Ba3Hf2GeO9 (P63/mmc, hexagonal) | r2SCANh | formation energy: -3.27 eV/atom